Formula & Symmetry & System & Method & Remark & Result \\
\hline
Ga2SeS & - & sheet, +1.5% biaxial strain in its plane & PBE+D3(BJ) & doubtful & EA 3.94 eV \\
ordered YSc$_{0.5}$Ga$_{0.5}$N$_2$ & R$\bar{3}$m & - & PET-OMat-S (machine-learned potential) & - & atomic volume 12.7 Å³/atom \\
SnGe3 & P-6m2 & +2% biaxial strain in the (0001) plane & B3PW91 & doubtful & theoretical smallest valence-to-conduction band gap at the same k-point 0.478 eV \\
Cs$_2$CdSeSO$_6$ & R3m & at 3 GPa & LAK & doubtful & hole effective mass (harmonic mean over directions) 2.671 m_0 \\